Simulation summary

Experimentally, Ga2O3 (C2/m) has a formation enthalpy of -1080 kJ/mol (298 K).
Task: estimate the DFT-PBE result for beta-Ga2O3 [C2/m].
Answer: formation energy per atom -1.8 eV atom⁻¹